Simulation summary

* a-Sn0.63Ge0.27Zn0.1Ox: r2SCAN+rVV10 (remark: a learned potential made the glass; this method failed its lab check; its conductivities tend to be low) Allen–Feldman thermal conductivity κAF at T = 100 K 0.419 W/(m K), Allen–Feldman thermal conductivity κAF at T = 150 K 0.552 W/(m K), Allen–Feldman thermal conductivity κAF at T = 200 K 0.642 W/(m K), Allen–Feldman thermal conductivity κAF at T = 250 K 0.705 W/(m K), Allen–Feldman thermal conductivity κAF at T = 400 K 0.803 W/(m K), Allen–Feldman thermal conductivity κAF at T = 500 K 0.834 W/(m K)